Simulation summary

VMo2 [I4/mmm]; DFT (PBEsol); elastic-constant Debye temperature T_D: 461.9 K
SrCa5Se6 [C2/m]; DFT (PBEsol); elastic-constant Debye temperature T_D: 319.9 K
HfSiS4 [I41/amd]; BEEF-vdW; elastic-constant Debye temperature T_D: 378.1 K
FrLiHgS2 [I-4m2]; DFT (PBEsol); elastic-constant Debye temperature T_D: 181.9 K
Ba2SrS3 [P-3m1]; rev-vdW-DF2; elastic-constant Debye temperature T_D: 281.2 K
CaPdCu2 [R3m]; DFT (PBEsol); elastic-constant Debye temperature T_D: 272.3 K
Cu2AlGaO4 [P-3m1], 1 + 1 superlattice; PET-MAD-S 1.6 (machine-learned potential); elastic-constant Debye temperature T_D: 568.1 K
ScRh2Ag [P4/mmm]; DFT (PBEsol); elastic-constant Debye temperature T_D: 359.4 K
InPtPd2 [P4/mmm]; DFT (PBEsol); elastic-constant Debye temperature T_D: 274.9 K
CaZrSiGeO7 [P1]; rigid-ion Morse (force field); elastic-constant Debye temperature T_D: 577.2 K
MgRuIrGa [F-43m]; DFT (PBEsol); elastic-constant Debye temperature T_D: 378.1 K
AuGeP [P3m1]; DFT (r2SCAN); elastic-constant Debye temperature T_D: 232.4 K
Mg2CdZn2O5 [R-3m]; DFT (PBEsol); elastic-constant Debye temperature T_D: 540.5 K
Cs3RbSe2 [P-4m2]; DFT (PBEsol); elastic-constant Debye temperature T_D: 112.4 K
CaAgO2 [C2/m]; DFT (r2SCAN); elastic-constant Debye temperature T_D: 409.0 K
LiSrBi [P4/nmm]; DFT (PBEsol); elastic-constant Debye temperature T_D: 210.4 K